orthorhombic SrS3 (Aea2, no. 41) by DFT-PBE -> formation enthalpy -1.03 eV per atom